DFT results

- WS2, sheet, two layers, turned 180°, S over a hollow: PBE+D3(BJ) IP 5.3 eV
- SnS2, two-dimensional structure, two layers, parallel, S over Sn: DFT-LDA IP 6.8 eV